First-principles data

When Pb₂SnS₂Te [I4mm] is calculated with PBEsol+SOC (remark: doubtful: it includes the strain energy of another functional's geometry), the ΔE_f is -0.36 eV/atom.

We ran SevenNet-l3i5 (machine-learned potential) on PtPd2NiSi4 [Pm] and found that its ΔE_f is -0.55 eV/atom.

When TaOSe [Cmmm] is calculated with LAK (remark: doubtful: it includes the strain energy of another functional's geometry), the ΔE_f is -1.63 eV/atom.

We ran PET-OMAD-S (machine-learned potential) on ordered Ge₀.₅Si₀.₅C [P3̄m1] (remark: doubtful: it includes the strain energy of another functional's geometry) and found that its ΔE_f is 0.51 eV/atom.

When RuNi₃GeSi₃ [Pm] is calculated with r²SCAN (remark: doubtful: it includes the strain energy of another functional's geometry), the ΔE_f is -0.46 eV/atom.

We ran PET-OMat-S (machine-learned potential) on B₄PN₃ [P4̄3m] and found that its ΔE_f is -0.59 eV/atom.

When anti-Ruddlesden–Popper Ca4As2O [I4/mmm] is calculated with MACE-MPA-0 (machine-learned potential), the ΔE_f is -1.76 eV/atom.

We ran DFT-LDA on GaGe₂SbTe₅ [P3m1] and found that its ΔE_f is -0.11 eV/atom.

When CaMg4Sc [P-6m2] is calculated with GGA-PBEsol (remark: doubtful: it includes the strain energy of another functional's geometry), the ΔE_f is -0.02 eV/atom.

We ran rVV10 on KSbSTe [Pmm2] and found that its ΔE_f is -0.48 eV/atom.

We ran MACE-MPA-0+D3(BJ) (machine-learned potential) on ZnSnN₂ [R3m] and found that its ΔE_f is 0.00 eV/atom.

When SnGe₄Si [P3m1] is calculated with AM05+SOC (remark: doubtful: it includes the strain energy of another functional's geometry), the ΔE_f is 0.07 eV/atom.